Simulation summary

We ran PBEsol on a kink in the {100}-microfaceted close-packed step (A step) on the (111) surface of platinum (Pt) [Fm-3m] (unreconstructed, from the vicinal (659) surface with kinks 9.7 Å apart and terraces 9.1 Å wide) (remark: the same calculation in r2SCAN+rVV10 missed its lab check) and found that its kink creation energy is 186 meV, its estimated mean kink–kink distance for noninteracting thermal kinks at T = 25 °C is 190 nm, its estimated mean kink–kink distance for noninteracting thermal kinks at T = 200 °C is 14 nm and its estimated mean kink–kink distance for noninteracting thermal kinks at T = 400 °C is 3.7 nm.